Ba2FeTiO6 (Fm-3m, #225) / r2SCAN+U shifted to the HSE06 gap / direct contribution to the absorption coefficient at 589 nm: 38 per μm / ideal solar cell efficiency for a 0.5 μm thick absorber with direct absorption only: 20.9 %
RbCuMgF6 (Imma, #74) / r2SCAN shifted to the HSE06 gap / E_onset (direct absorption, α = 1/μm): 3.69 eV / calculated offset of the absorption onset above the band gap: 0.03 eV / E_onset (direct absorption, α = 10/μm): 4.03 eV / direct contribution to the absorption coefficient at 589 nm: 0.00 per μm / ideal solar cell efficiency for a 0.5 μm thick absorber with direct absorption only: 0.5 %
BaEu2PtO5 (P-4b2) / DFT-HSE06 / calculated smallest direct band-gap energy Eg,dir: 1.67 eV
NaLiHfTe3 (P21/m) / r2SCAN+rVV10 / calculated band gap: 0.5 eV
Ba2CaCuMo2F14 (C2/c, #15) / r2SCAN+U / electron effective mass mn* (density of states): 19 mₑ / effective density of states at the conduction band edge at room temperature: 2e+21 cm^-3 / ΔE to next CB (same spin): 0.00 eV / separation between Ec↑ and Ec↓: 3.53 eV / mh* (DOS): 18 mₑ / 300 K effective density of valence-band states NV: 2e+21 cm^-3
C8H6Cu2I2N2 (P21/c, #14) / r2SCAN+SOC / valence-band spin splitting: 0.00 meV / valence-band spin-splitting coefficient α: 0.00 eV Å / spin splitting of the conduction band: 0.00 meV / SOC-induced spin-splitting parameter α (conduction band): 0.00 eV Å
Na6BiF12 (P-1, #2) / r2SCAN shifted to the HSE06 gap / refractive index for 589 nm light polarised at an angle of 37° to the a-axis: 1.43 / refractive index at 41° from [001] at a wavelength of 589 nm: 1.46 / refractive index for 589 nm light polarised at an angle of 47° to the b-axis: 1.81
Cu2CdSnTe4 (I-42m) / r2SCAN+rVV10 / elastic shear modulus: 20.3 GPa / modulus of elasticity: 54.0 GPa / Poisson coefficient: 0.33 / D_calc: 6.07 g/cm3 / modulus of hydrostatic compression: 51.7 GPa / universal anisotropic index: 0.82; vs measured: density 6.1318 g/cm³ (tetragonal, calculated from lattice parameters, X-ray diffraction)